First-principles data

compound	symmetry	case	method	d_min(Zr–S), q = +2 [angstrom]	Zr dopant offset from the lattice site at q = +2 [angstrom]	d_min(Zr–S), q = +1 [angstrom]	Zr dopant offset from the lattice site at q = +1 [angstrom]	d_min(Zr–S), q = 0 [angstrom]	Zr dopant offset from the lattice site at q = 0 [angstrom]
ordered GeSe0.75S0.25	No. 2	Zr incorporated on the Ge sublattice, ordered alloy, host site 2i (neighbors: 1 × S, 2 × Se, ⟨d⟩ = 2.53 Å)	DD-RSH-CAM	2.54	0.45	2.57	0.42	2.57	0.46